DFT results

monoclinic Rb2GeS3 (space group C2/m), (11-1) slab, Rb-terminated, with S beneath
functional: r2SCAN+rVV10
surface energy: 0.24 J/m2

cubic RuRhZnSn (space group F-43m), (110) slab, RuRhZnSn-terminated, with RuRhZnSn beneath
functional: r²SCAN
surface energy: 1.70 J/m2

Sr3P4 (space group Fdd2), (100) surface, ending in P over P and 3 Sr
functional: r2SCAN+rVV10
surface energy: 0.77 J/m2

tetragonal Li2TiF6 (space group P42/mnm), (001) slab, LiF2-terminated, with TiF2 beneath
functional: r²SCAN
surface energy: 0.31 J/m2

orthorhombic CaLaSb4 (space group Cmmm), (111) slab, Sb-terminated, with Sb and CaLa beneath
functional: r2SCAN+rVV10
surface energy: 0.58 J/m2

tetragonal EuCuOSe (space group P4/nmm), (102) slab, CuO-terminated, with Se beneath
functional: r²SCAN
surface energy: 0.56 J/m2

orthorhombic C12H12CdO6 (space group C2221), (011) slab, H-terminated, with HO beneath
functional: r2SCAN+rVV10
surface energy: 0.46 J/m2

monoclinic Pb2PdBr6 (space group P21/c), (001) slab, Br-terminated, with Br and Pb beneath
functional: r2SCAN+rVV10
surface energy: 0.27 J/m2